First-principles data

We ran r2SCAN, against HSE06's band edges on Hᵢ in MgZnTe₂ (I4̄2d) and found that its donor level below the CBM is 1.50 eV, its acceptor level above the VBM is 1.22 eV, its depth ΔE of the deepest defect level from the closer of E_c and E_v is 1.22 eV and its E_f(H_i⁺, E_F = E_VBM) is 0.83 eV. We ran r2SCAN+rVV10, against HSE06's band edges on Hᵢ in B₅Se₂S₃ (R3̄m) and found that its donor level below the CBM is 1.32 eV, its acceptor level above the VBM is 1.34 eV, its depth ΔE of the deepest defect level from the closer of E_c and E_v is 1.32 eV and its E_f(H_i⁺, E_F = E_VBM) is 1.35 eV. We ran r2SCAN+rVV10, against HSE06's band edges on interstitial H in NbTe2I2 (P-1) and found that its donor level below the CBM is 0.77 eV, its acceptor level above the VBM is 0.38 eV and its depth ΔE of the deepest defect level from the closer of E_c and E_v is 0.38 eV. We ran r2SCAN, against HSE06's band edges on interstitial H in wurtzite BeTe (P63mc) and found that its donor level below the CBM is 2.21 eV, its acceptor level above the VBM is 0.70 eV, its depth ΔE of the deepest defect level from the closer of E_c and E_v is 0.70 eV and its E_f(H_i⁺, E_F = E_VBM) is 1.67 eV. We ran r2SCAN, against HSE06's band edges on Fᵢ in cadmium aluminum oxide (Pnma) and found that its donor level below the CBM is 1.77 eV, its acceptor level above the VBM is 2.67 eV and its depth ΔE of the deepest defect level from the closer of E_c and E_v is 1.77 eV. When interstitial H in Zn3BeTe4 (Pmn21) is calculated with r2SCAN+rVV10, against HSE06's band edges, the donor level below the CBM is 1.85 eV, the acceptor level above the VBM is 0.78 eV, the depth ΔE of the deepest defect level from the closer of E_c and E_v is 0.78 eV and the E_f(H_i⁺, E_F = E_VBM) is 1.39 eV. When Va_{O} in CsTlMgSnO₄ (R3) is calculated with r2SCAN, against HSE06's band edges, the donor level below the CBM is 2.73 eV, the acceptor level above the VBM is 3.85 eV and the depth ΔE of the deepest defect level from the closer of E_c and E_v is 1.37 eV. We ran r2SCAN, against HSE06's band edges on Hᵢ in SrTi₃O₇ (P2₁/m) and found that its donor level below the CBM is 0.17 eV, its acceptor level above the VBM is 3.95 eV, its depth ΔE of the deepest defect level from the closer of E_c and E_v is 0.17 eV and its formation energy of H_i⁺ at the VBM relative to H₂ gas is -2.24 eV. We ran r2SCAN, against HSE06's band edges on Cu on Mg's site in MgZnO2 (I41/amd) and found that its donor level below the CBM is 2.61 eV, its acceptor level above the VBM is 2.84 eV and its depth of the deepest Cu level is 1.14 eV. We ran r2SCAN+rVV10, against HSE06's band edges on Hᵢ in Mo₃Sb₅Te₂ (I4/mmm) and found that its donor level below the CBM is 0.17 eV, its acceptor level above the VBM is 0.97 eV, its depth ΔE of the deepest defect level from the closer of E_c and E_v is 0.17 eV and its E_f(H_i⁺, E_F = E_VBM) is 0.94 eV. We ran r2SCAN, against HSE06's band edges on Cuᵢ in stishovite (silicon(IV) oxide) and found that its donor level below the CBM is 1.53 eV, its acceptor level above the VBM is 6.61 eV and its depth ΔE of the deepest defect level from the closer of E_c and E_v is 2.41 eV. We ran r2SCAN, against HSE06's band edges on N_{O} in RbKSeO₃ (P3̄m1) and found that its donor level below the CBM is 4.81 eV, its depth ΔE of the deepest defect level from the closer of E_c and E_v is 2.73 eV and its acceptor level above the VBM is 2.73 eV. We ran r2SCAN+rVV10, against HSE06's band edges on Si on P's site in Al7P5Se3 (P3m1) and found that its donor level below the CBM is 1.82 eV, its dopant acceptor level above the VBM is 1.91 eV and its depth ΔE of the deepest defect level from the closer of E_c and E_v is 0.74 eV. When Si_{Al} in Al₃AsSe₃ (Cmc2₁) is calculated with r2SCAN+rVV10, against HSE06's band edges, the donor level below the CBM is 0.82 eV and the depth ΔE of the deepest defect level from the closer of E_c and E_v is 0.82 eV. When Be on Al's site in YAl15N16 (Pmm2) is calculated with r2SCAN, against HSE06's band edges, the donor level below the CBM is 2.32 eV, the acceptor level above the VBM is 1.58 eV and the depth ΔE of the deepest defect level from the closer of E_c and E_v is 1.58 eV. When Hᵢ in Zn₃TeS₂ (I4̄m2) is calculated with r2SCAN, against HSE06's band edges, the donor level below the CBM is 0.90 eV, the acceptor level above the VBM is 1.28 eV, the depth ΔE of the deepest defect level from the closer of E_c and E_v is 0.90 eV and the E_f(H_i⁺, E_F = E_VBM) is 0.84 eV.